Calculated properties

1. AuPaCl6 (space group P-1), 197Au Mössbauer spectrum: r2SCAN+rVV10 ΔE<sub>Q</sub>(Au) -3.72 mm/s, electric field gradient V<sub>zz</sub> at Au -34.3 ×10²¹ V/m², EFG asymmetry parameter η at the Au site 0.38
2. Sr<sub>2</sub>AuGa<sub>3</sub>Ge<sub>4</sub> (space group P-4m2), Mössbauer hyperfine parameters of 197Au: r2SCAN ΔE<sub>Q</sub>(Au) -0.79 mm/s, electric field gradient V<sub>zz</sub> at Au -7.45 ×10²¹ V/m², EFG asymmetry parameter η at the Au site 0.00
3. Y<sub>2</sub>IrAuIn<sub>4</sub> (space group Amm2), Mössbauer hyperfine parameters of 197Au: r2SCAN ΔE<sub>Q</sub>(Au) 1.52 mm/s, electric field gradient V<sub>zz</sub> at Au 13.7 ×10²¹ V/m², EFG asymmetry parameter η at the Au site 0.54
4. Sr<sub>2</sub>IrGe<sub>2</sub> (space group C2/m), Mössbauer hyperfine parameters of 193Ir: r2SCAN ΔE<sub>Q</sub>(Ir) 2.56 mm/s, electric field gradient V<sub>zz</sub> at Ir 16.6 ×10²¹ V/m², EFG asymmetry parameter η at the Ir site 0.07
5. Ni<sub>3</sub>AuAs<sub>8</sub> (space group R-3), Mössbauer hyperfine parameters of 197Au: r2SCAN ΔE<sub>Q</sub>(Au) -0.08 mm/s, electric field gradient V<sub>zz</sub> at Au -0.71 ×10²¹ V/m², EFG asymmetry parameter η at the Au site 0.00
6. VCoIr<sub>2</sub> (space group P4/mmm), Mössbauer hyperfine parameters of 193Ir: r2SCAN ΔE<sub>Q</sub>(Ir) 1.83 mm/s, electric field gradient V<sub>zz</sub> at Ir 11.8 ×10²¹ V/m², EFG asymmetry parameter η at the Ir site 0.18
7. Mg<sub>6</sub>Ir<sub>2</sub>Pt (space group P-3m1), Mössbauer hyperfine parameters of 193Ir: r2SCAN ΔE<sub>Q</sub>(Ir) -0.53 mm/s, electric field gradient V<sub>zz</sub> at Ir -3.45 ×10²¹ V/m², EFG asymmetry parameter η at the Ir site 0.00
8. NiCu2Au2 (space group C2/m), 197Au Mössbauer spectrum: r2SCAN ΔE<sub>Q</sub>(Au) -0.26 mm/s, electric field gradient V<sub>zz</sub> at Au -2.41 ×10²¹ V/m², EFG asymmetry parameter η at the Au site 0.27
9. Mg<sub>3</sub>Ir<sub>2</sub>Si<sub>3</sub> (space group Pnma), Mössbauer hyperfine parameters of 193Ir: r2SCAN ΔE<sub>Q</sub>(Ir) -2.70 mm/s, electric field gradient V<sub>zz</sub> at Ir -16.2 ×10²¹ V/m², EFG asymmetry parameter η at the Ir site 0.72
10. La<sub>2</sub>Ir<sub>3</sub>AuSb<sub>4</sub> (space group P-4m2), Mössbauer hyperfine parameters of 197Au: r2SCAN ΔE<sub>Q</sub>(Au) -1.04 mm/s, electric field gradient V<sub>zz</sub> at Au -9.79 ×10²¹ V/m², EFG asymmetry parameter η at the Au site 0.00
11. Ag<sub>2</sub>AuIn (space group I4/mmm), Mössbauer hyperfine parameters of 197Au: r2SCAN ΔE<sub>Q</sub>(Au) -1.09 mm/s, electric field gradient V<sub>zz</sub> at Au -10.3 ×10²¹ V/m², EFG asymmetry parameter η at the Au site 0.02
12. BaIrSn<sub>5</sub> (space group P4/mmm), Mössbauer hyperfine parameters of 193Ir: r2SCAN ΔE<sub>Q</sub>(Ir) 0.46 mm/s, electric field gradient V<sub>zz</sub> at Ir 3.01 ×10²¹ V/m², EFG asymmetry parameter η at the Ir site 0.00
13. La<sub>2</sub>AuGe<sub>3</sub> (space group Imm2), Mössbauer hyperfine parameters of 197Au: r2SCAN ΔE<sub>Q</sub>(Au) 2.05 mm/s, electric field gradient V<sub>zz</sub> at Au 19.3 ×10²¹ V/m², EFG asymmetry parameter η at the Au site 0.16
14. Ta2CuAu (space group P4mm), 197Au Mössbauer spectrum: r2SCAN ΔE<sub>Q</sub>(Au) -0.74 mm/s, electric field gradient V<sub>zz</sub> at Au -6.98 ×10²¹ V/m², EFG asymmetry parameter η at the Au site 0.00
15. Co<sub>5</sub>Ir<sub>4</sub> (space group I4/mmm), Mössbauer hyperfine parameters of 193Ir: r2SCAN ΔE<sub>Q</sub>(Ir) -0.27 mm/s, electric field gradient V<sub>zz</sub> at Ir -1.66 ×10²¹ V/m², EFG asymmetry parameter η at the Ir site 0.50
16. CuAu2Sn4 (space group C2/m), 197Au Mössbauer spectrum: r2SCAN ΔE<sub>Q</sub>(Au) -0.43 mm/s, electric field gradient V<sub>zz</sub> at Au -4.02 ×10²¹ V/m², EFG asymmetry parameter η at the Au site 0.01